## β-B₂O₃ (010) surface, t_film = 6.9 Å
HSE06 results
theoretical smallest direct gap: 8.437 eV

## tetragonal InBN₂ (110) surface in I4̄2d, no. 122, t_film = 9.5 Å
PBEsol results
theoretical smallest direct gap: 1.269 eV